Formula, Space group, Case, Theory, Remark, Atomic volume [Å³ per atom]
BaPb3, R-3m, -1.6% biaxial strain in the (0001) plane, PET-OMat-S (machine-learned potential), -, 34.2
Pb7S5SeTe, R3m, -, DFT-r2SCAN, -, 28.1
Lu2SnSe, R-3m, -, DFT-r2SCAN, -, 25.6
infinite-layer CaCuO2, -, -, BLYP, -, 12.6
Cu4Cd3SnBi4, P-43m, -, DFT-r2SCAN, -, 23.0
YNbSe4, I41/a, at 4 GPa, DFT-PBEsol, -, 23.7
Xe, Im-3m, at 2 GPa, HSE06+D3, -, 49.6
Ag2SiSeTe2, Cmc2_1, -1.6% biaxial strain in the (100) plane, DFT-PBEsol, -, 27.1
C22H24O4, P-1, -, HSE06+D3(BJ), doubtful: the cell isn't fully relaxed, 9.3
FeSn4, P4/mcc, -, rVV10, -, 24.0
CsCaBiBr6, P-31m, -, DFT-PBEsol, -, 39.3
K5BiO5, C2/m, -, DFT-PBEsol, -, 18.8